Simulation summary

1. Ru2Al3 (I4/mmm), free-standing 1.26 nm thick (101) film, 21 atomic layers, both faces Al-terminated and cut 0.58 Å above the next Al layer, 300 K, current along [1-1-1]: PBEsol on rescaled r2SCAN geometries (remark: not checked against measurements) ballistic conductance per width (Fermi level shifted by -0.2 eV) 4.97 G₀/nm, ballistic conductance per width (Fermi level shifted by -0.1 eV) 5.86 G₀/nm, ballistic conductance per width (Fermi level shifted by +0.1 eV) 4.92 G₀/nm, ballistic conductance per width (Fermi level shifted by +0.2 eV) 4.04 G₀/nm
2. the gas-phase protolysis AlHCl2 + H2 → AlH2Cl + HCl: r2SCAN-D4//ωB97X-D3(BJ) reaction enthalpy at 298 K 153.1 kJ/mol
3. amorphous Al2O3 on an amorphous In3GaZn2O8 substrate, Ga atom (bonded to 4 O at 1.81 to 1.91 Å; 3.0 Å from the defect's centre; 2.1 Å into the amorphous In3GaZn2O8 from the interface) at an O vacancy (charge +2; 0.6 Å into the amorphous In3GaZn2O8 from the interface) in a stack: PBEsol ΔSCF on HSE06 geometries (remark: atoms' shifts narrowly missed their lab check; one small model of the interface; includes a wider rearrangement of the stack; atoms move off their sites) core-level Ga 2p binding-energy shift (relative to the mean line inside the amorphous In3GaZn2O8 without the defect) 0.42 eV, initial-state part of the Ga 2p shift (relative to the mean line inside the amorphous In3GaZn2O8 without the defect) 0.41 eV, final-state (screening) part of the Ga 2p shift (relative to the mean line inside the amorphous In3GaZn2O8 without the defect) 0.01 eV
4. carbon (No. 227), hydrogen–arsenic defect pair (H_i–As_C), total magnetic moment 1 μB for q = +1 and 0 μB for q = 0, metastable configuration at q = +1: r²SCAN (remark: the pair isn't bound at some charges; this method missed its lab check) transition level above valence band (+1/0) 1.49 eV, transition level below conduction band (+1/0) 2.87 eV